Task: estimate the HSE06 result for Mg2Zn2STe2Se (space group Pm, monoclinic).
Answer: calculated bandgap energy 1.82 eV

Task: estimate the PBEsol result for Zr3Pd5AuAl3 (space group Imm2).
Answer: volume 16.5 Å³/atom

Task: estimate the r2SCAN result for SrAgO2 (space group P4/mmm, tetragonal) (under uniaxial strain of -0.8% in the [001] direction).
Answer: lowest Γ-point phonon frequency excluding acoustic modes (imaginary reported as negative) 98.52 cm-1

Q: What does BEEF-vdW give for La2Ir2Zn (space group Immm, orthorhombic) (cell parameters taken from La2Ni2Zn)?
A: The average DOS within approximately ±0.2 eV of the Fermi level is 0.718 states/eV per atom.